Calculated properties

According to HSE06 hybrid DFT, a scandium-for-zirconium substitution in ZrHf₂C₂ (No. 166) (site fraction 1/7) has a density of states within about 0.4 eV of the Fermi level of 0.387 states/eV per atom. According to HISS, the neutral platinum vacancy in PdPtZr₆ (No. 200) (supercell of 32 atoms) has a density of states within about 0.4 eV of the Fermi level of 0.813 states/eV per atom. At the HSE06 hybrid DFT level, Cu₄Au₂Pt (No. 139) shows a density of states within about 0.4 eV of the Fermi level of 0.234 states/eV per atom. At the GGA-PBEsol level, La4RuCu2Au (Pmm2) shows a density of states within about 0.4 eV of the Fermi level of 0.823 states/eV per atom, a shear modulus (Hill average) of 17.09 GPa, a Young's modulus (Hill average) of 47.06 GPa, a highest zone-centre vibration of the computed cell of 149.0 cm⁻¹, an energy of mixing from La4RuCu3 and La4RuAu3 in the Pmm2 structure of 8.987 meV/atom and a Poisson's ratio (Hill average) of 0.377. At the r2SCAN meta-GGA level, Pt substituting for Ru in CsCl-type RuSi (Pm-3m) (1 in 16) (remark: doubtful) shows a density of states within about 0.4 eV of the Fermi level of 0.312 states/eV per atom. At the r2SCAN+rVV10 level, MnCu₄Se₄ (No. 121) shows a density of states within about 0.4 eV of the Fermi level of 0.476 states/eV per atom, a spin polarisation near the Fermi level of 41.96 % and a largest spin moment on one atom of 3.877 μB. According to GGA-PBEsol, InTi₆Sb₂ (No. 189) has a density of states within about 0.4 eV of the Fermi level of 0.807 states/eV per atom. At the HSE06 hybrid DFT level, PbCoIrO₆ (No. 149) shows a density of states within about 0.4 eV of the Fermi level of 0.202 states/eV per atom. According to HISS, Al₆NiRh₂Co₃ (No. 71) has a density of states within about 0.4 eV of the Fermi level of 0.293 states/eV per atom. According to rVV10, Sn substituting for Sb in In3SbTe6 (P21/m) (1 in 4) has a density of states within about 0.4 eV of the Fermi level of 0.237 states/eV per atom. At the TM level, a lead-for-palladium substitution in InPd₃ (No. 221) (site fraction 1/24) shows a density of states within about 0.4 eV of the Fermi level of 0.537 states/eV per atom. At the r2SCAN+SOC level, a calcium-for-barium substitution (site 2 of 2) in nine-layer rhombohedral RuBaO₃ (site fraction 1/6) shows a density of states within about 0.4 eV of the Fermi level of 0.573 states/eV per atom. At the optB88-vdW level, Mo₆Nb (No. 12) shows a density of states within about 0.4 eV of the Fermi level of 0.598 states/eV per atom. According to SG4, an aluminum-for-gallium substitution in GaPtRh₂Sc₄ (No. 166) (site fraction 1/4) has a density of states within about 0.4 eV of the Fermi level of 0.578 states/eV per atom. At the r2SCAN+SOC level, VTi₄C₂N₃ (No. 160) shows a density of states within about 0.4 eV of the Fermi level of 0.394 states/eV per atom. According to HISS, a neutral tungsten-on-tantalum antisite defect (site 1 of 2) in Ta₂WV₂C₅ (No. 160) (supercell of 40 atoms) (remark: doubtful: the cells may differ in a second way, such as a distortion that only some of them made, so their differences needn't come from the stated change) has a density of states within about 0.4 eV of the Fermi level of 0.325 states/eV per atom. According to HSE06 hybrid DFT, Zn₄MnZr (No. 216) has a density of states within about 0.4 eV of the Fermi level of 0.381 states/eV per atom, a spin polarisation near the Fermi level of -45.11 % and a largest spin moment on one atom of 3.787 μB. At the BEEF-vdW level, In₂Ni₉Sc (No. 12) shows a density of states within about 0.4 eV of the Fermi level of 1.103 states/eV per atom, a spin polarisation near the Fermi level of -21.49 % and a largest spin moment on one atom of 0.286 μB. At the MVS level, a neutral Mn-on-Al antisite in Sc2Mn3Al (R-3m) (24-atom cell) shows a density of states within about 0.4 eV of the Fermi level of 1.065 states/eV per atom, a spin polarisation near the Fermi level of -39.44 %, a net spin moment of the cell of 29.78 μB and a largest spin moment on one atom of 3.029 μB. According to HSE06 hybrid DFT, a neutral copper-on-silver antisite defect (next to 8 Ag and 4 In) in InCuAg₄ (No. 8) (supercell of 36 atoms) has a density of states within about 0.4 eV of the Fermi level of 0.242 states/eV per atom. At the vdW-DF3-opt2 level, HfPd2Ag (P4/mmm) shows a density of states within about 0.4 eV of the Fermi level of 0.363 states/eV per atom. At the HSE06 hybrid DFT level, a bismuth-for-titanium substitution (7-fold site) in Ti₅Se₄ (No. 87) (10% Bi doping) shows a density of states within about 0.4 eV of the Fermi level of 0.446 states/eV per atom. At the GGA-PBEsol level, the neutral hafnium vacancy in RhMoZrHf (No. 99) (supercell of 32 atoms) shows a density of states within about 0.4 eV of the Fermi level of 0.844 states/eV per atom. According to HSE06 hybrid DFT, Ga₄Zn₄AuMg₂₃ (No. 1) has a density of states within about 0.4 eV of the Fermi level of 0.331 states/eV per atom.